| Formula | Space group | experiment | Theory | Remark | Formation energy [eV/atom] |
|---|---|---|---|---|---|
| Na2TlInI4 | P2/m | - | r²SCAN | - | -1.16 |
| Ti2TaCd | Fm-3m | - | MACE-MPA-0 (machine-learned potential) | - | 0.12 |
| Ti3IrCo2 | P4/mmm | - | r²SCAN | doubtful | -0.62 |
| NaBeP | P-6m2 | - | PET-MAD-S 1.6 (machine-learned potential) | - | -0.57 |
| Lu5ScTaO12 | P1 | - | HSE06 | - | -3.42 |
| RbBiSTe | R3m | - | RPA@r²SCAN | - | -0.82 |
| RbGaSbH | P3m1 | - | r²SCAN | - | -0.42 |
| Ta2Nb2GeSi | P4mm | - | r²SCAN-L | - | -0.32 |
| Mg5PdAl | P4/mmm | - | PET-MAD-S 1.6 (machine-learned potential) | - | -0.21 |
| AgGaSnS4 | I-4 | - | PET-OMAD-S (machine-learned potential) | - | -0.45 |
| NaLi3Cl3Br | Pm-3m | - | BEEF-vdW | - | -1.87 |
| Hg3ZnSe2Te2 | Amm2 | - | OFR2 | - | -0.27 |
| FeSi-type rhenium monosilicide | - | formation enthalpy -10.2 kcal/mol (cubic) | LDA | - | -0.33 |
| TiNbAl4 | Amm2 | - | GGA-PBEsol | - | -0.40 |
| Ba3SrO8 | Immm | - | r²SCAN | - | -2.07 |
| TaZrMo2P4 | Pmm2 | - | r²SCAN | - | -0.92 |
| CsKGeCl6 | F-43m | - | TM | - | -1.56 |
| Sc2ZrAl6 | P6/mmm | - | HSE06 | doubtful: it includes the strain energy of another functional's geometry | -0.53 |
| CaScGe2 | Amm2 | - | MS-B86bl | doubtful: it includes the strain energy of another functional's geometry | -0.65 |
| SiCl3 | R-3 | - | rVV10 | - | -1.29 |
| MgCo2Al3 | P4/mmm | - | r²SCAN | - | -0.31 |
| CaInGe | C2/m | - | GGA-PBEsol | - | -0.49 |
| NbRhCo2Ni2 | Imm2 | - | r²SCAN+rVV10 | - | -0.19 |
| Lu4Te3SeS3 | C2 | - | vdW-DF-cx | - | -1.70 |
| MgCd2ZnS4 | P3m1 | - | HSE06 | doubtful: it includes the strain energy of another functional's geometry | -0.97 |
| K3AgBr3I | Cm | - | PET-OMat-S (machine-learned potential) | - | -1.44 |
| HfTaSi | P4/nmm | - | LDA | doubtful: it includes the strain energy of another functional's geometry | -0.68 |
| TiPdAl | P63/mmc | - | PET-OMAD-S (machine-learned potential) | - | -0.70 |
| InAl4N5 | Imm2 | - | GGA-PBEsol | - | -1.17 |
| Ti3Pt3Ge2Sn | I-4m2 | - | GGA-PBEsol | - | -0.87 |
| Cs2CaSe2 | Ibam | - | LDA | doubtful: it includes the strain energy of another functional's geometry | -1.44 |
| In3Al2P5 | Imm2 | - | r²SCAN+D3(BJ) | - | -0.50 |